{"compound": "the reaction SiHCl3* → SiCl3* + H* on Si-terminated NbSi2(10-12) precovered with 5.2 I per nm²", "system": "1.53 nm² cell", "method": "harmonic transition-state theory on optB88-vdW//rev-vdW-DF2", "remark": "the same calculation in rev-vdW-DF2 missed its lab check on clean surfaces' barriers; may be too fast, as any rise to the separated fragments isn't counted", "log10 γ (reaction probability per gas-phase collision with the surface, no blocking by the layer, 300 °C)": -6.4}
{"compound": "amorphous indium gallium zinc oxide with an atomic ratio of In:Ga:Zn = 1:2:1", "system": "O atom (bonded to 3 In and 1 Zn at 1.95 to 2.33 Å), defect-free, quenched sample 6", "method": "DFT-r2SCAN", "remark": "such values missed their lab check; a learned potential made the glass", "electric quadrupole coupling constant C_Q of the O-17 nucleus [MHz]": 3.05, "EFG asymmetry parameter η": 0.49}
{"compound": "α-cristobalite SiO2(101) surface with 4.9 single silanol groups per nm²", "system": "band of the O-H stretch of OH bonded to Hf and Sn (one mode per cell) at the reacting site after the step Sn-O-H* + HfCl4 → Sn-O-HfCl3* + HCl (earlier: SnCl4 binds at O-H and loses Cl as HCl, then H2O replaces the grafted group's Cl with OH, releasing HCl (three times)), 1.6 nm² cell", "method": "DFT-PBEsol", "remark": "not checked against measurements; the product may have lower forms; rough, from few k-points", "integrated IR absorption intensity per cell, summed over both in-plane polarisations [km/mol]": 100}
{"compound": "B-Nb2O5", "system": "Rh-on-Nb substitution (Rh(Nb))", "method": "DD-RSH-CAM", "photoluminescence linewidth at room temperature for recombination of a valence-band hole with the defect in charge state -2 [eV]": 0.67}
{"compound": "4H-SiC", "system": "Mg–Sc complex (Mg(Si)–Sc(Si)), 4H polytype, charge +1, spin 2, on the hexagonal site of Si and the quasi-cubic site of Si, about Cs symmetry, nucleus: Mg with 4 C at 2.09 to 2.15 Å, part of the defect, 5.08 Å from the atom with the most spin", "method": "PBEsol on HSE06 geometries", "remark": "the ground state is unsure; not a gapped ground state in this method; the isotropic part lacks core polarization", "²⁵Mg isotropic hyperfine coupling constant [MHz]": 2.09, "anisotropic ²⁵Mg hyperfine coupling constant b (A∥ = a + 2b) [MHz]": 0.24}
{"compound": "MgZn3Se4", "space_group": "P-43m", "system": "Au on Mg's site, an ordered alloy", "method": "r2SCAN with HSE06 band edges + a polaron self-interaction correction", "remark": "spin-orbit coupling matters here, and is left out; less sure for a partly filled d or f shell; may be too deep; the host's gap may be too narrow; this method missed its lab check", "acceptor level (−/0) above E_v [eV]": 1.20, "acceptor level (−/0) below E_c [eV]": 1.43}
{"compound": "reaction Ru(chd)(CO)3* → Ru(CO)3* + chd* on Ru(10-15)", "system": "chd: 1,3-cyclohexadiene", "method": "rev-vdW-DF2", "remark": "this method puts whole depositions too far uphill", "reaction energy relative to isolated adsorbed species, without coadsorbate interactions [eV]": -1.34}
{"compound": "the gas-phase dissociative ionization e⁻ + V(NtBu)I3 → VI3⁺ + NtBu + 2 e⁻", "method": "B2GP-PLYP-D3(BJ)//ωB97X-D3(BJ)", "remark": "not checked against measurements; the double hybrid and the other functionals disagree; spin-contaminated", "E_th (thermochemical, 0 K) [eV]": 13.55}